Computed values

CoCl2(10-14) + 1 CoCl2 unit, ligand transfer Cl* + HCOOH → HCOO* + HCl, which hands HCOO to the added Co atom (originally bonded to 4 Cl), in-plane supercell area: 1.49 nm2
functional: transition-state theory on rev-vdW-DF2//r2SCAN+rVV10
remark: r2SCAN+rVV10 missed its lab check on barriers; a lower path may exist; the products lie above the transition state; the saddle may be that of another motion
log10 of the rate of crossing the barrier in s⁻¹ (from the gas at 1 Torr, per free site, 250 °C): 1.7
log10 of the rate of crossing the barrier in s⁻¹ (from the gas at 1 Torr, per free site, 350 °C): 1.7
log10 of the rate constant of crossing the barrier in s⁻¹ (from the adsorbed state, 150 °C): 1.8
log10 of the rate constant of crossing the barrier in s⁻¹ (from the adsorbed state, 250 °C): 4.1
log10 of the rate constant of crossing the barrier in s⁻¹ (from the adsorbed state, 350 °C): 5.6

O3 adsorbate on a bare m-ZrO2(001) slab, coverage 0.93 per nm², reacted: split into O2 (on Zr) and O (on O and Zr), 1 O-O bond opened
functional: rev-vdW-DF2//r2SCAN+rVV10
remark: the surface is metastable, as it has a lower form; other products may be lower
reactive adsorption energy from the gas (negative if exothermic): -1.61 eV

a single Sb adatom at an A step (with a square microfacet) of Au(111)
functional: transition-state theory on RPBE with r2SCAN+rVV10's prefactor
remark: the same calculation in r2SCAN+rVV10 missed its lab check on barriers
rate per path of descending the step by a hop (25 °C): 54000 s⁻¹
rate per path of descending the step by a hop (100 °C): 1.8e+06 s⁻¹
rate per path of descending the step by a hop (250 °C): 1e+08 s⁻¹
rate per path of descending the step by a hop (400 °C): 9.6e+08 s⁻¹

monoclinic HfO2 (space group P21/c), C on O's site next to Sn on Hf's site, charge -1, spin 1/2, on the O site with 4 Hf at a mean 2.20 Å, about C1 symmetry, nucleus: Sn with 5 O at 2.05 to 2.34 Å and 1 C at 2.06 Å, part of the defect, 2.06 Å from the atom with the most spin
functional: DD-PBE0 on HSE06 geometries
remark: this charge is never the stable one; the isotropic part lacks core polarization
isotropic ¹¹⁹Sn hyperfine coupling a: 618 MHz
axial ¹¹⁹Sn hyperfine coupling b (A∥ = a + 2b): -8.22 MHz

a single Ti adatom on Mo(110) under 1.5% of biaxial compression
functional: RPBE
remark: the same calculation in r2SCAN+rVV10 missed its lab check on metal adatoms
adsorption energy from the free atom (negative if bound): -4.666 eV

alpha-aluminum(III) oxide (space group R-3c), nitrogen atom occupying an oxygen lattice site adjacent to a magnesium atom occupying an aluminum lattice site, charge +1, spin 1/2, about C1 symmetry, nucleus: O with 4 Al at 1.83 to 2.00 Å, 2.44 Å from the atom with the most spin
functional: HSE06
principal ¹⁷O hyperfine value (smallest in size): 0.86 MHz
principal ¹⁷O hyperfine value (middle in size): 0.89 MHz
principal ¹⁷O hyperfine value (largest in size): -22.1 MHz
core-polarization part of the isotropic ¹⁷O hyperfine coupling: 5.96 MHz

cleavage of the Si–H bond in the SiH(SiH3)2–H cluster model of silicon by F⁻ in aqueous solution, plus 6 explicit H2O, etchant conc. 1 M, proceeding associatively
functional: ωB97M-V/SMD//B3LYP-D4
remark: this method missed its lab check
electronic energy of the reactant complex relative to the separated reactants: -23.9 kJ/mol
electronic energy of the first transition state relative to the separated reactants (Si-F forms): 4.6 kJ/mol
electronic energy of the intermediate relative to the separated reactants (adduct): 0.5 kJ/mol
electronic energy of the second transition state relative to the separated reactants (Si-H breaks and H transfer): 60.3 kJ/mol
electronic energy of the product complex relative to the separated reactants: -45.3 kJ/mol

initially bare cubic TaN(100), then modified (added Cl: 2.6 per nm²), recoil ejection of Cl from the surface, T = 0 K, cell area A = 0.77 nm², outward recoil ⊥ surface, outermost Cl bound to 1 surface Ta
functional: r2SCAN molecular dynamics
remark: not checked against measurements
outward kinetic energy left to the Cl once it has escaped (estimated after a recoil of 6.755 eV): 2.21 eV

moly disulfide, knocked-on molybdenum atom, 2H, PKA with 6 S neighbours, 150 atoms, T = 0 K, r2SCAN+rVV10 lattice, ≈3° from the reverse of one bond vector, 42° from the closest bond vector, θc = 47°, passing 1.3 Å from the S atom 3.8 Å ahead, one run with E_PKA = 27.1 eV
functional: r²SCAN
remark: not checked against measurements
energy stored in the relaxed damage: 8.77 eV

the reaction Rh(cyclo[C(CHCH3)CHCHCHCH])* → Rh* + cyclo[C(CHCH3)CHCHCHCH]* on Rh(100)
functional: harmonic transition-state theory on optB88-vdW//rev-vdW-DF2
remark: the same calculation in rev-vdW-DF2 missed its lab check on barriers; DFT didn't follow the whole path
log10 of the backward rate constant in s⁻¹ (300 °C, per site at unit coverages): 6.2

γ-InSe:As (R3m) with 2% of Se replaced by As (3.4 × 10^20 cm^-3), bulk layered crystal, periodic neutral dopants, site beside 3 In (lower half of its layer, along z), undoped r2SCAN+rVV10 lattice, site symmetry 3m, no SOC
functional: LAK on r2SCAN+rVV10 geometries
remark: the same calculation in HSE06 missed its lab check; another form is close in energy, and other methods may prefer it
rise of the absorption edge (undoped host with as many holes in rigid bands): 0.460 eV
optical effective mass (undoped host with as many holes in rigid bands): 0.504 m_e
unscreened plasma energy (undoped host with as many holes in rigid bands): 0.964 eV

bare (010) face of beta-Ga2O3, C atom (in CH3; bonded to 3 H, and to Ga of the surface) of reacted AlMe2Cl (split into CH3AlCl (on Ga and O) and CH3 (on Ga)), coverage = 0.73/nm2
functional: HSE06 ΔSCF on r2SCAN+rVV10 geometries
remark: not checked against measurements; the surface is metastable, as it has a lower form; other products may be lower
core-level C 1s binding-energy shift (relative to C bonded to 3 H and Al in gaseous AlMe2Cl): -0.83 eV

an O vacancy near the interface of amorphous HfO2 on monolayer WS2, 1.6 Å into the amorphous HfO2 from interface 2, at a site bonded to 3 Hf
functional: HSE06+D3(BJ)
remark: one site in one model; one charge is only metastable; the defect moves or rebonds away from this site; not converged with the cell's size; a lower structure may be missing; this method missed its lab check
transition level above valence band of monolayer WS2 (+2/0): 3.22 eV
transition level below conduction band of monolayer WS2 (+2/0): -1.16 eV
transition level above valence band of amorphous HfO2 (+2/0): 4.56 eV
transition level below conduction band of amorphous HfO2 (+2/0): 0.99 eV

MoN (space group Pnma), Zr migration by the vacancy mechanism, on Mo's site, paired with a vacancy of Mo, axes b < c < a
functional: r²SCAN
remark: a structure wasn't relaxed in its final electronic state
Bader charge of Zr (at the transition state): 2.03 e
magnetic moment of Zr (at the transition state): 0 μB
relaxation volume (at the transition state): 3.1 Å³
shortest Zr-N distance (at the transition state): 2.19 Å
shortest Zr-Mo distance (at the transition state): 2.77 Å

O vacancy with 2 N in place of 2 O beside it near the interface of amorphous La2O3 on amorphous SiO2, at a depth of 1.8 Å in amorphous La2O3 from interface 1
functional: HSE06
remark: one site in one model; involves a charge at which two N have bonded as N2 or its anion; the defect moves or rebonds away from this site; includes a wider rearrangement of the stack; an unsure charge correction; this method missed its lab check
transition level above valence band of amorphous La2O3 (+6/+5): 2.19 eV
transition level above valence band of amorphous La2O3 (+2/0): 3.47 eV

ScCl3·THF(g) → ScCl2·THF(g) + Cl(g), thf: tetrahydrofuran
functional: ωB97M-V//ωB97X-D3(BJ)
remark: not checked against measurements
bond dissociation energy at 0 K: 5.21 eV